At the PET-OMat-S (machine-learned potential) level, Ge₄Pd₃Pt (space group Cmc2₁, No. 36) shows a formation energy of -0.46 eV/atom.
At the r2SCAN level, the (010) Ge₄Se₃Sn₂Te₃ surface (space group Cm, No. 8) (film thickness 12.5 Å) shows an ionization potential of 4.66 eV.
According to PBEsol, Al₈CuMo₂Ni (space group P4/mmm, No. 123) has a volume of 17.1 Å³/atom.
According to PBEsol, the (100) surface of SnSiO4 (space group P-421m) (8.9 Å film) has an ionization potential of 7.69 eV.